Computed values

compound; symmetry; method; result
AgV₂(P₂O₇)₂; P1̄; r2SCAN+U; "Ag 4d orbital occupancy per atom 9.9; centroid of the occupied Ag 4d PDOS (E_VBM = 0) -1.80 eV; V 3d orbital occupancy per atom 3.0; centroid of the occupied V 3d PDOS (E_VBM = 0) -3.44 eV; P 3p orbital occupancy per atom 1.1; centroid of the occupied P 3p PDOS (E_VBM = 0) -7.14 eV"
CsCuFe₂I₈; C2/m; r2SCAN+U+rVV10; "Cs 5p orbital occupancy per atom 6.0; centroid of the occupied Cs 5p PDOS (E_VBM = 0) -8.07 eV; Cu 3d orbital occupancy per atom 9.8; centroid of the occupied Cu 3d PDOS (E_VBM = 0) -1.42 eV; Fe 3d orbital occupancy per atom 6.1; centroid of the occupied Fe 3d PDOS (E_VBM = 0) -5.76 eV"
Tl3Mn2PaS6; C2/m; r2SCAN; "Tl 6s orbital occupancy per atom 1.8; centroid of the occupied Tl 6s PDOS (E_VBM = 0) -4.60 eV; Tl 6p orbital occupancy per atom 1.0; Mn 3d orbital occupancy per atom 5.3; centroid of the occupied Mn 3d PDOS (E_VBM = 0) -2.66 eV; Pa 6d orbital occupancy per atom 2.7"
CaCo₂Ga₂B; P4/mmm; r2SCAN; "B 2p orbital occupancy per atom 2.6; B 2p-band center vs. EF (occupied states) -3.58 eV"
C30H30N4O8; P-1; r2SCAN+rVV10; "C 2p orbital occupancy per atom 2.6; centroid of the occupied C 2p PDOS (E_VBM = 0) -5.85 eV; H 1s orbital occupancy per atom 0.6; centroid of the occupied H 1s PDOS (E_VBM = 0) -6.23 eV; O 2p orbital occupancy per atom 4.7; centroid of the occupied O 2p PDOS (E_VBM = 0) -4.85 eV"
Rb2CeUTe4; P2/m; r2SCAN+rVV10; "U 5f orbital occupancy per atom 3.2; centroid of the occupied U 5f PDOS (E_VBM = 0) -0.18 eV; Te 5s orbital occupancy per atom 1.7; centroid of the occupied Te 5s PDOS (E_VBM = 0) -10.97 eV; Te 5p orbital occupancy per atom 4.7; centroid of the occupied Te 5p PDOS (E_VBM = 0) -2.62 eV"
PtAu₃Bi₆; P2₁/c; r2SCAN+rVV10; "Bi 6p orbital occupancy per atom 3.2; Bi 6p-band center vs. EF (occupied states) -3.21 eV"
Ca5LaGa6; Cmmm; r2SCAN; "La 5d orbital occupancy per atom 2.4; La 5d-band center vs. EF (occupied states) -2.17 eV; La 4f orbital occupancy per atom 0.2; La 4f-band center vs. EF (occupied states) -1.01 eV; Ga 4s orbital occupancy per atom 1.5; Ga 4s-band center vs. EF (occupied states) -5.87 eV"
C₉H₇BrCl₃N₃; P2₁; r2SCAN+rVV10; "Br 4p orbital occupancy per atom 5.0; centroid of the occupied Br 4p PDOS (E_VBM = 0) -2.91 eV; Cl 3p orbital occupancy per atom 5.0; centroid of the occupied Cl 3p PDOS (E_VBM = 0) -3.49 eV"
Ti4Ir5Zn; P4/mmm; r2SCAN; "Ti 3d orbital occupancy per atom 2.8; Ti 3d-band center vs. EF (occupied states) -3.11 eV; Ir 5d orbital occupancy per atom 8.0; Ir 5d-band center vs. EF (occupied states) -3.63 eV; Zn 3d orbital occupancy per atom 10; Zn 3d-band center vs. EF (occupied states) -7.46 eV"
manganoquadratite (AgMnAsS₃); -; r2SCAN; "Ag 4d orbital occupancy per atom 9.9; centroid of the occupied Ag 4d PDOS (E_VBM = 0) -3.25 eV; Mn 3d orbital occupancy per atom 5.3; centroid of the occupied Mn 3d PDOS (E_VBM = 0) -2.97 eV; As 4s orbital occupancy per atom 1.8; centroid of the occupied As 4s PDOS (E_VBM = 0) -10.83 eV"
V₂Ir₃Pt; Cmmm; r2SCAN; "V 3d orbital occupancy per atom 3.8; V 3d-band center vs. EF (occupied states) -2.44 eV; Ir 5d orbital occupancy per atom 7.9; Ir 5d-band center vs. EF (occupied states) -3.57 eV; Pt 5d orbital occupancy per atom 8.8; Pt 5d-band center vs. EF (occupied states) -4.54 eV"
Mg₁₂In₆Ga; R3̄; r2SCAN; "Ga 4p orbital occupancy per atom 2.6; Ga 4p-band center vs. EF (occupied states) -3.68 eV"
FrNa2BS3; Pmmn; r2SCAN+rVV10; "B 2p orbital occupancy per atom 2.3; S 3p orbital occupancy per atom 4.9; centroid of the occupied S 3p PDOS (E_VBM = 0) -2.07 eV"
C₅H₉GdN₂O₈; C222₁; r2SCAN+rVV10; "N 2p orbital occupancy per atom 4.1; centroid of the occupied N 2p PDOS (E_VBM = 0) -5.23 eV; H 1s orbital occupancy per atom 0.7; centroid of the occupied H 1s PDOS (E_VBM = 0) -5.90 eV; Gd 5d orbital occupancy per atom 1.2; centroid of the occupied Gd 5d PDOS (E_VBM = 0) -3.81 eV"
NaLiThS₃; P2₁/m; r2SCAN; "Th 6d orbital occupancy per atom 2.3; Th 5f orbital occupancy per atom 0.7; centroid of the occupied Th 5f PDOS (E_VBM = 0) -1.01 eV; S 3p orbital occupancy per atom 4.9; centroid of the occupied S 3p PDOS (E_VBM = 0) -1.37 eV"
Pb₂NiWO₆; Fm3̄m; r2SCAN+U; "W 5d orbital occupancy per atom 3.0; centroid of the occupied W 5d PDOS (E_VBM = 0) -4.43 eV; O 2p orbital occupancy per atom 5.0; centroid of the occupied O 2p PDOS (E_VBM = 0) -2.43 eV"
Ba₃Mg₂PuO₉; P3̄m1; r2SCAN; "Ba 5p orbital occupancy per atom 5.9; Ba 5p-band center vs. EF (occupied states) -11.04 eV; Pu 6d orbital occupancy per atom 1.8; Pu 6d-band center vs. EF (occupied states) -4.20 eV; Pu 5f orbital occupancy per atom 4.8; Pu 5f-band center vs. EF (occupied states) -2.76 eV"
Sr2AuAl4Si3; P-4m2; r2SCAN; "Au 5d orbital occupancy per atom 9.6; Au 5d-band center vs. EF (occupied states) -5.62 eV; Al 3p orbital occupancy per atom 2.2; Al 3p-band center vs. EF (occupied states) -4.24 eV; Si 3p orbital occupancy per atom 3.2; Si 3p-band center vs. EF (occupied states) -3.73 eV"
francisite-type BiCu₃O₂(SeO₃)₂I; -; r2SCAN+U+rVV10; "Se 4p orbital occupancy per atom 2.1; centroid of the occupied Se 4p PDOS (E_VBM = 0) -5.91 eV; I 5p orbital occupancy per atom 5.6; centroid of the occupied I 5p PDOS (E_VBM = 0) -0.90 eV; O 2p orbital occupancy per atom 4.9; centroid of the occupied O 2p PDOS (E_VBM = 0) -3.93 eV"
C10H26Cl2N6NiO8; P-1; r2SCAN+rVV10; "C 2p orbital occupancy per atom 2.4; centroid of the occupied C 2p PDOS (E_VBM = 0) -5.72 eV; O 2p orbital occupancy per atom 4.9; centroid of the occupied O 2p PDOS (E_VBM = 0) -4.58 eV; Cl 3p orbital occupancy per atom 5.7; centroid of the occupied Cl 3p PDOS (E_VBM = 0) -1.68 eV"
Bi2Zr2O7; Fd-3m; r2SCAN; "Bi 6s orbital occupancy per atom 1.9; centroid of the occupied Bi 6s PDOS (E_VBM = 0) -8.10 eV; Bi 6p orbital occupancy per atom 1.2; centroid of the occupied Bi 6p PDOS (E_VBM = 0) -3.52 eV; Zr 4d orbital occupancy per atom 1.7; centroid of the occupied Zr 4d PDOS (E_VBM = 0) -2.92 eV"
Cs₃CoO₄; Pnma; r2SCAN+U; "Cs 5p orbital occupancy per atom 5.9; centroid of the occupied Cs 5p PDOS (E_VBM = 0) -7.59 eV; Co 3d orbital occupancy per atom 6.7; centroid of the occupied Co 3d PDOS (E_VBM = 0) -4.88 eV; O 2p orbital occupancy per atom 5.0; centroid of the occupied O 2p PDOS (E_VBM = 0) -1.91 eV"
CaCrAs₂; R3̄m; r2SCAN; "Cr 3d orbital occupancy per atom 4.9; Cr 3d-band center vs. EF (occupied states) -1.74 eV; As 4s orbital occupancy per atom 1.7; As 4s-band center vs. EF (occupied states) -10.32 eV; As 4p orbital occupancy per atom 4.1; As 4p-band center vs. EF (occupied states) -2.24 eV"
C18H6Ag2N14; P21/c; r2SCAN+rVV10; "H 1s orbital occupancy per atom 0.6; centroid of the occupied H 1s PDOS (E_VBM = 0) -6.45 eV"
Sr₃Au₂Zn₂Sb₄; P3̄m1; r2SCAN+rVV10; "Sb 5p orbital occupancy per atom 4.6; Sb 5p-band center vs. EF (occupied states) -2.92 eV"
RhAuSn₄; P4/mmm; r2SCAN; "Rh 4d orbital occupancy per atom 8.5; Rh 4d-band center vs. EF (occupied states) -2.77 eV; Au 5d orbital occupancy per atom 9.6; Au 5d-band center vs. EF (occupied states) -5.61 eV; Sn 5s orbital occupancy per atom 1.5; Sn 5s-band center vs. EF (occupied states) -7.51 eV"
AcI₂Br; Cmcm; r2SCAN+rVV10; "Ac 6d orbital occupancy per atom 1.8; Ac 5f orbital occupancy per atom 0.5; centroid of the occupied Ac 5f PDOS (E_VBM = 0) -2.14 eV; I 5p orbital occupancy per atom 5.2; centroid of the occupied I 5p PDOS (E_VBM = 0) -1.47 eV; Br 4p orbital occupancy per atom 5.3"
CaV₂Al₂₀; Fd3̄m; r2SCAN; "V 3d orbital occupancy per atom 4.3; V 3d-band center vs. EF (occupied states) -2.12 eV; Al 3p orbital occupancy per atom 2.1; Al 3p-band center vs. EF (occupied states) -4.27 eV"
Na₃YPu₂Te₆; C2/m; r2SCAN+rVV10; "Y 4d orbital occupancy per atom 1.8; Pu 6d orbital occupancy per atom 2.1; Pu 5f orbital occupancy per atom 5.3; centroid of the occupied Pu 5f PDOS (E_VBM = 0) -0.77 eV; Te 5s orbital occupancy per atom 1.7; centroid of the occupied Te 5s PDOS (E_VBM = 0) -10.45 eV"
Heusler DyPd₂In; -; r2SCAN; "In 5p orbital occupancy per atom 2.2; In 5p-band center vs. EF (occupied states) -2.70 eV"
hilgardite-type Eu₂B₅O₉Cl; -; r2SCAN; "O 2p orbital occupancy per atom 4.5; centroid of the occupied O 2p PDOS (E_VBM = 0) -7.22 eV; Cl 3p orbital occupancy per atom 5.4; centroid of the occupied Cl 3p PDOS (E_VBM = 0) -6.13 eV"